First-principles data

Formula & Case & Method & Bond order (Wiberg) of the Al–O linkage to the departing fragment \\
\hline
second transition state for aqueous H2O2 (O-O bond retained) cleaving the Al-O bond of the Al2O3 model cluster AlF2(H2O)-OAl(OH)2(H2O) & 3 further explicit waters, etchant at 1 mol/L, a path on which the metal first binds the new group; at this point: 2 H transfers & ωB97M-V/SMD//B3LYP-D4 & 0.38 \\